- wurtzite GaN (P6₃mc, hexagonal), Rh replacing Ga, charge +2, atom: Ga with 4 N at 1.92 to 2.02 Å, 3.2 Å from the defect: DFT-r2SCAN ground-state Bader charge of Ga 1.61 e, defect-induced change in the Bader charge on gallium 0.00 e
- cubic GaSb, Ga vacancy, charge -3, atom: Ga with 4 Sb at 2.63 to 2.68 Å, 4.2 Å from the defect: DFT-r2SCAN ground-state Bader charge of Ga 0.28 e, defect-induced change in the Bader charge on gallium -0.03 e
- clean GaAs(110) surface, surface Ga atom (bonded to 3 As, and to O of the adsorbate; 0.4 Å below the adsorbate-free surface's top heavy atom; one of 3 alike) beside reacted N2O (split into N2 (with no bond to the surface) and O (on Ga)), surface concentration Γ = 0.74 nm⁻²: r²SCAN on r²SCAN+rVV10 geometries (remark: other products may be lower) ground-state Bader charge of Ga 0.89 e, Bader charge on core-ionised Ga, counting the hole's positive charge 0.84 e, highest minus lowest initial-state Ga 2p3/2 core-level shift (CLS) among like atoms 0.33 eV
- β-Ga₂O₃ (010) surface without adsorbates, surface Ga atom (bonded to 5 O; 1.8 Å below the adsorbate-free surface's top heavy atom) beside reacted SiH2I2 (split into SiH2 (on O) and 2 × I (on Ga)), surface concentration Γ = 0.73 nm⁻²: r²SCAN on r²SCAN+rVV10 geometries (remark: the surface is metastable, as it has a lower form; other products may be lower) ground-state Bader charge of Ga 1.95 e, Bader charge on core-ionised Ga, counting the hole's positive charge 2.31 e
- Os (P6₃/mmc, hexagonal), Ga at a substitutional site: DFT-r2SCAN Ga Bader charge 0.66 e, μ(Ga) 0 μB, V_rel 0.6 Å^3, closest Ga-Os contact 2.70 angstrom
- isolated Ga atom on free-standing monolayer octahedral (1T) PtSe₂ with one Pt site vacant, at its adsorption site for approach from above: r²SCAN+rVV10 q_Bader(Ga) 0.67 e, m_Hirshfeld(Ga) 0.01 μB, net spin magnetization 1 μB, shortest gallium–selenium distance 2.54 angstrom
- hydroxylated rutile SnO2(110), with 4.7 terminal OH and 4.7 bridging OH per nm², Ga atom (in CH3Ga; bonded to C, and to 4 O of the surface) of the adsorbed product of the step O-H* + O-GaMe2* → (O)2GaMe* + CH4 (earlier: GaMe3 binds at O-H and loses Me as CH4), coverage 0.78 per nm²: r²SCAN on r²SCAN+rVV10 geometries (remark: the product may have lower forms) ground-state Bader charge of Ga 1.72 e, Bader charge on core-ionised Ga, counting the hole's positive charge 2.04 e, gain in QTAIM electron population of the adsorbate due to the core hole (exaggerates the charge transfer) 0.45
- TaC (Fm-3m, cubic), Ga replacing C: DFT-r2SCAN Ga Bader charge -1.00 e, μ(Ga) 0 μB, V_rel 11.7 Å^3, closest Ga-Ta contact 2.42 angstrom
- zinc-blende InP (F-43m), Ga on P's site, charge +4, atom: Ga with 3 P at 2.70 Å and 6 In at 3.07 to 3.41 Å, part of the defect: DFT-r2SCAN ground-state Bader charge of Ga 0.33 e
- 4H-SiC, B–Ga defect pair (B_C–Ga_Si), 4H polytype, charge 0, on the C site with 4 Si at 1.89 Å and the Si site with 4 C at 1.89 to 1.90 Å, atom: Ga with 3 C at 1.96 Å and 1 B at 2.30 Å, part of the defect: DFT-r2SCAN ground-state Bader charge of Ga 1.15 e